Calculated properties

Q: What does r²SCAN+D3(BJ) give for Zr4NiPd3Bi4 (Fmm2)?
A: The mean separation ⟨d⟩ between palladium and its 9 closest neighbors is 2.770 angstrom.